Task: estimate the r2SCAN+rVV10 result for K₂MgS₄Si [I4̄2m, tetragonal].
Answer: flatness of the equilibrium crystal habit 1, sphericity of the equilibrium crystal shape 0.87 and formation energy of a 5 nm nanoparticle -1.296 eV atom⁻¹

When GaAs (F-43m) is measured, the surface energy is 0.87 J/m² ((110) face, fracture energy, fracture experiments).
Task: estimate the r2SCAN+rVV10 result for wurtzite GaAs [P63mc].
Answer: flatness of the equilibrium crystal habit 1, area fraction of the dominant facet family in the Wulff shape 41 % and mean surface energy of the equilibrium morphology 0.83 J/m^2